Calculated properties

formula & symmetry & case & functional & remark & result \\
\hline
C₆F₄I₂ & P2₁/c, no. 14 & at 1 GPa & HSE06+D3 & - & calculated band gap Eg 4.0 eV \\
Sr4N2FBr & R-3m & - & AM05 & doubtful: it includes the strain energy of another functional's geometry & ΔHf -1.9 eV atom⁻¹ \\
Sn₈CuIn & C222, no. 21 & on the lattice of CuAuSn8 & r2SCAN & doubtful & electronic density of states near the Fermi level (within about 0.2 eV) 0.439 states/eV per atom \\
niobium subcarbide & P3̄m1, no. 164 & +2.4% shear strain between [1-100] and [11-20] & HSEsol & - & electronic density of states near the Fermi level (within about 0.2 eV) 0.226 states/eV per atom; average Fermi velocity 3.757 10⁵ m/s; ΔE vs. the undeformed cell 3.294 meV atom⁻¹; shear stress 3.415 GPa \\
BaCoF6 & R-3m & - & r2SCAN & - & magnetic moment per atom 0.6 μ_B/atom \\
MoErN₂ & R3̄m, no. 166 & - & PBEsol+SOC & not the ground state & magnetic moment per atom 0.6 μ_B/atom \\
C₁₄H₃₀Cl₂N₄O₈ & P1, no. 1 & at 3 GPa & M05-2X & - & calculated direct gap Eg,dir 9.043 eV \\
In₆NSb₂PAs₂ & Cm, no. 8 & -1.2% biaxial strain in the (001) plane & MACE-MPA-0 (machine-learned potential) & - & ΔE vs. the undeformed cell 1.916 meV atom⁻¹; direction-averaged in-plane stress σip (positive for tension) -0.911 GPa \\